Calculated properties

Within WC, BaNi₃P₂ (barium nickel phosphide) (C2/m) is found to have a near-Fermi-level density of states (DOS, window half-width ≈ 0.4 eV) of 0.674 states/eV per atom.
Within r²SCAN, CaAlGaB2O7 (R3c) is found to have an electron effective mass of 0.56 m0.
Within GGA-PBEsol, neutral antisite vanadium on the Nb sublattice (site 1 of 2) in TiNb₂V₃N₆ (titanium niobium vanadium nitride) (P1) (36-atom cell, μi = μi(pure element)) is found to have an E_form of 0.10 eV.
Within HSE, P(N) (next to 1 As) in Mg₂AsN₃ (Cmc2₁) (sublattice concentration 1/24) is found to have a calculated maximum bandgap in the neighbourhood of the Fermi energy of 3.505 eV and a calculated energy of the lowest unoccupied state relative to the highest occupied state of 3.505 eV.
the (0001) intermetallic MnNi₃ surface (P6₃/mmc) (8.1 Å thick) was studied in HSE, where its calculated band-gap energy equals 0.00 eV. Experiment gives bulk MnNi3 (ordered fcc, Pm-3m) a band gap of 0 eV (metallic, no gap).
Within optB88-vdW, HfTiNi₂Ge₄ (hafnium titanium nickel germanide) (P4mm) is found to have a near-Fermi-level density of states (DOS, window half-width ≈ 0.4 eV) of 0.666 states/eV per atom.
Within vdW-DF2, Fe(Cu) in chalcopyrite copper aluminum ditelluride (sublattice concentration 1/8) (remark: doubtful: it includes the strain energy of another functional's geometry) is found to have a substitution energy of 0.90 eV.
Pd(Se)⁰ (site 1 of 3) in PdNb₂Se₆ (palladium niobium selenide) (C2/m) (45-atom simulation cell) was studied in rVV10, where its near-Fermi-level density of states (DOS, window half-width ≈ 0.4 eV) equals 0.275 states/eV per atom.